Formula  Case  Functional  Remark  Result
180° domain wall on (10-10) in R3c LiNbO3  X DW, -2% biaxial strain ⊥ P_s  HSE06 on r2SCAN+rVV10 geometries  not checked against measurements; the cell's two walls differ  wall energy 208.3 mJ/m²; barrier for the whole wall to move one step 23.2 mJ/m²
the 180° domain wall on (10-10) in wurtzite BeO  the zigzag inversion boundary IDB*  RPA@r2SCAN on r2SCAN+rVV10 geometries  not checked against measurements; in a short cell, with convergence untested  wall energy 228 mJ/m²; barrier for the whole wall to move one step 534.0 mJ/m²
the 180° domain wall on (010) in polar orthorhombic (Pca21) Hf0.5Zr0.5O2  with the tetragonal pattern kept and the polar layers shifted by half a cell, cations ordered in planes that alternate along c, at -2% biaxial strain across the polar axis  r2SCAN+rVV10  not checked against measurements  wall energy 382.7 mJ/m²; barrier for the whole wall to move one step (with oxygen staying in its cation tetrahedron) 77.4 mJ/m²; field that removes the barrier for the whole wall to move at 0 K (with oxygen staying in its cation tetrahedron) 4.0 MV/cm; change in polarization across the wall (with oxygen staying in its cation tetrahedron) 120.7 μC/cm²; expansion across the wall 9 pm
180° ferroelectric domain wall lying in the (11-20) plane of wurtzite Al0.750Mg0.125Zr0.125N  armchair domain wall, single random-alloy snapshot (240 sites)  HSE06 on r2SCAN+rVV10 geometries  not checked against measurements  wall energy 246 mJ/m²; mean barrier for the wall to move one step, held flat 183 mJ/m²
180° ferroelectric domain wall lying in the (21-30) plane of wurtzite AlN  kinked IDB*, kink spacing 2½ cells, migrating by kink motion, +1% biaxial strain perpendicular to the polar axis  r2SCAN+rVV10  not checked against measurements  wall energy 277.8 mJ/m²; barrier for the whole wall to move one step 180.9 mJ/m²; field that removes the barrier for the whole wall to move at 0 K 25 MV/cm; change in polarization across the wall 260.3 μC/cm²
(110) 180° domain wall in orthorhombic Pca21 Hf0.75Zr0.25O2  with the tetragonal pattern kept and the polar layers in register, cations ordered with one Zr in each 12-atom cell  HSE06 on r2SCAN+rVV10 geometries  not checked against measurements; the cell's two walls differ  wall energy 326.7 mJ/m²; barrier for the whole wall to move one step (with oxygen staying in its cation tetrahedron) 56.7 mJ/m²
180° ferroelectric domain wall lying in the (21-30) plane of wurtzite LiI  kinked IDB*, kink spacing 2½ cells, migrating by kink motion, -3% biaxial strain perpendicular to the polar axis  HSE06 on r2SCAN+rVV10 geometries  not checked against measurements  wall energy 32.5 mJ/m²; barrier for the whole wall to move one step 23.7 mJ/m²
180° ferroelectric domain wall lying in the (11-20) plane of wurtzite GaP  armchair IDB, ε_11 = ε_22 = -3% (3 = polar axis)  HSE06 on r2SCAN+rVV10 geometries  not checked against measurements  wall energy 339.1 mJ/m²; barrier for the whole wall to move one step 344.7 mJ/m²
180° ferroelectric domain wall lying in the (10-10) plane of wurtzite Al0.833Sc0.167N  IDB* boundary (zigzag), random-alloy model with 216 sites, one configuration only  r2SCAN on r2SCAN+rVV10 geometries  not checked against measurements  wall energy 198 mJ/m²; mean barrier for the wall to move one step, held flat 467 mJ/m²
(010) 180° domain wall in orthorhombic Pca21 HfO2  Pbca-like wall (tetragonal pattern reversed, polar layers in register), +1% biaxial strain across the polar axis  LDA on r2SCAN+rVV10 geometries  not checked against measurements  wall energy -23.5 mJ/m²; barrier for the whole wall to move one step (with oxygen staying in its cation tetrahedron) 638.0 mJ/m²
180° ferroelectric domain wall lying in the (10-10) plane of wurtzite Ga0.833Y0.167N  IDB* boundary (zigzag), random-alloy model with 216 sites, one configuration only  PBEsol on r2SCAN+rVV10 geometries  not checked against measurements  wall energy 223 mJ/m²; mean barrier for the wall to move one step, held flat 436 mJ/m²
180° ferroelectric domain wall lying in the (11-20) plane of wurtzite Al0.625Sc0.375N  armchair domain wall, single random-alloy snapshot (240 sites)  LDA on r2SCAN+rVV10 geometries  not checked against measurements  wall energy 190 mJ/m²; mean barrier for the wall to move one step, held flat 138 mJ/m²
the 180° domain wall on (110) in tetragonal PbTiO3  at -1% biaxial strain across the polar axis  HSE06 on r2SCAN+rVV10 geometries  not checked against measurements  wall energy 245.7 mJ/m²
180° ferroelectric domain wall lying in the (10-10) plane of wurtzite Al0.500Zn0.250Ti0.250N  IDB* boundary (zigzag), random-alloy model with 216 sites, one configuration only  PBEsol on r2SCAN+rVV10 geometries  not checked against measurements  wall energy 167 mJ/m²; mean barrier for the wall to move one step, held flat 273 mJ/m²
180° ferroelectric domain wall lying in the (10-10) plane of wurtzite Al0.954B0.046N  IDB* boundary (zigzag), random-alloy model with 216 sites, one configuration only  HSE06 on r2SCAN+rVV10 geometries  not checked against measurements  wall energy 235 mJ/m²; mean barrier for the wall to move one step, held flat 526 mJ/m²
180° ferroelectric domain wall lying in the (10-10) plane of wurtzite Al0.417Ga0.583N  IDB* boundary (zigzag), random-alloy model with 216 sites, one configuration only  LDA on r2SCAN+rVV10 geometries  not checked against measurements  wall energy 317 mJ/m²; mean barrier for the wall to move one step, held flat 552 mJ/m²
the 180° domain wall on (21-30) in wurtzite ZnS  an IDB* with a kink every 2½ cells, whose step moves those kinks, at -2% biaxial strain across the polar axis  r2SCAN  not checked against measurements  wall energy 208 mJ/m²; barrier for the whole wall to move one step 100.1 mJ/m²; change in polarization across the wall 134.4 μC/cm²
180° ferroelectric domain wall lying in the (21-30) plane of wurtzite Zn0.750Mg0.250O  IDB* domain wall, kink-to-kink distance 2½ cells, step carried by the kinks already present, one random site decoration over 216 sites  HSE06 on r2SCAN+rVV10 geometries  not checked against measurements  wall energy 152 mJ/m²
the 180° domain wall on (11-20) in wurtzite ZnO  the armchair inversion boundary, at +2% biaxial strain across the polar axis  r2SCAN  not checked against measurements  wall energy 165.8 mJ/m²; barrier for the whole wall to move one step 98.7 mJ/m²; change in polarization across the wall 152.3 μC/cm²
180° ferroelectric domain wall lying in the (11-20) plane of wurtzite Al0.833Sc0.083Ga0.083N  armchair domain wall, single random-alloy snapshot (240 sites)  PBEsol on r2SCAN+rVV10 geometries  not checked against measurements  wall energy 271 mJ/m²; mean barrier for the wall to move one step, held flat 267 mJ/m²
the 180° domain wall on (100) in polar orthorhombic (Pca21) ZrO2  with the tetragonal pattern reversed and the polar layers in register, strained across the polar axis by +1.5% along a and 0% along b  HSE06 on r2SCAN+rVV10 geometries  not checked against measurements  wall energy 330.6 mJ/m²; barrier for the whole wall to move one step (with oxygen crossing the cation plane) 24.1 mJ/m²
180° ferroelectric domain wall lying in the (11-20) plane of wurtzite AlP  armchair IDB, ε_11 = ε_22 = +3% (3 = polar axis)  HSE06 on r2SCAN+rVV10 geometries  not checked against measurements  wall energy 187.4 mJ/m²; barrier for the whole wall to move one step 217.1 mJ/m²
180° ferroelectric domain wall lying in the (11-20) plane of wurtzite Al0.750Y0.250N  armchair domain wall, single random-alloy snapshot (240 sites)  PBEsol on r2SCAN+rVV10 geometries  not checked against measurements  wall energy 218 mJ/m²
180° ferroelectric domain wall lying in the (10-10) plane of wurtzite CdSe  IDB* boundary on {10-10}, -3% equibiaxial strain ⊥ c  r2SCAN+rVV10  not checked against measurements; the cell's two walls may interact  wall energy 132.8 mJ/m²; barrier for the whole wall to move one step 236.3 mJ/m²